First-principles data

Q: What does r2SCAN give for K2Li2AsBr (space group R3m)?
A: The calculated direct gap E$_{g}$,dir is 0.654 eV.

Task: estimate the HSE06@PBE result for Cs$_{2}$TlBiBr$_{6}$ (space group Fm$\bar{3}$m, #225) ((001) biaxial strain, ε = -2.4%).
Answer: calculated direct gap E$_{g}$,dir 1.896 eV

Q: What does HSE06@PBE give for a 2D form of In$_{3}$GaSe$_{4}$ (isotropic in-plane strain of +1%)?
A: The calculated direct gap E$_{g}$,dir is 2.284 eV.

Q: What does r2SCAN give for BaTiO2S (space group P4/mmm)?
A: The calculated direct gap E$_{g}$,dir is 1.157 eV.